Computed values

Task: estimate the r2SCAN result for Hf4Pt4Zn3Cd (P-1) (-1.2% biaxial strain in the (010) plane).
Answer: unit-cell parameter a 4.905 angstrom, b 6.967 angstrom, cell length c 6.833 angstrom, volumetric mass density 14.54 g/cm3, average nearest-neighbor distance 2.672 angstrom and d_min(Zn–first shell) 2.585 angstrom

Q: What does mBEEF give for RbPrTe2 (R-3m)?
A: The density of electronic states g(E) within roughly 0.2 eV on either side of the Fermi level is 0.931 states/eV per atom, the average Fermi velocity is 1.130 10⁵ m/s, the spin polarization near EF is 99.80 % and the maximum site-projected spin moment is 2.078 Bohr magnetons.